At the DFT (r2SCAN) level, the (001) face of Mo5C2 (C2/c) shows a WF of 4.0 eV.